[In(HP$_{2}$O$_{7}$)(OH)(H$_{2}$O)$_{3}$]⁻ in aqueous solution, octahedral, singlet, ligand bound by 2 phosphoryl O, protonated at phosphoryl O; ligand, in any protonation state: pyrophosphate by B3LYP-D4/C-PCM with no outer waters => highest harmonic wavenumber 3812 cm-1
aqueous [Cr(H3SiO4)(H2O)5]²⁺, octahedral, quartet, ligand bound by 1 O, protonated at O ×3; ligand, in any protonation state: silicate by B3LYP-D4/C-PCM with no outer waters => highest harmonic wavenumber 3806 cm-1
aqueous [Cu(H3SiO4)(H2O)], linear, singlet, ligand bound by 1 O, protonated at O ×3; ligand, in any protonation state: silicate by B3LYP-D4/C-PCM with no outer waters => highest harmonic wavenumber 3824 cm-1
[TeOF$_{4}$(OH)]⁻ in aqueous solution, singlet octahedral complex by B3LYP-D4/C-PCM with no outer waters => highest harmonic wavenumber 3700 cm-1